{"compound": "In5P3As2", "space_group": "R-3m", "method": "DFT-PBEsol", "energy of formation [eV/atom]": -0.04}